Computed values

Crystal & Symmetry & Theory & Remark & Alloy formation enthalpy from the P21/c parent compounds Ba2GeP2 and Ba2SnP2 [meV atom⁻¹] \\
\hline
Ba4 Ge1 P4 Sn1 & No. 4 & rMS-RPBEl & doubtful: it includes the strain energy of another functional's geometry & 6.866 \\